formula; symmetry; case; theory; remark; result
MnTeMoO6; P21212; sheet, 1 layer; r2SCAN+rVV10; not the ground state; largest spin moment on one atom 4.334 μB
Mg3RuPd2In3; P-62m; -; DFT (PBEsol); -; "elastic constant C33 100.8 GPa; elastic constant C44 40.84 GPa; highest zone-centre vibration of the computed cell 246.4 cm⁻¹; Poisson's ratio (Hill average) 0.333; longitudinal speed of sound in a polycrystal 4.354 km/s; transverse speed of sound in a polycrystal 2.179 km/s"
CaSn2Bi2; Cmcm; -; DFT (PBEsol); -; "lattice constant a 4.676 Å; lattice constant b 26.31 Å; lattice constant c 4.622 Å; density 8.124 g/cm³; mean distance to the nearest neighbour 3.280 Å; shortest distance between two atoms 3.254 Å"
Pt2 Si2 Zn1 (110); C2/m; film 4.1 angstroms in thickness; DFT (r2SCAN); -; density of states within about 0.2 eV of the Fermi level 0.465 states/eV per atom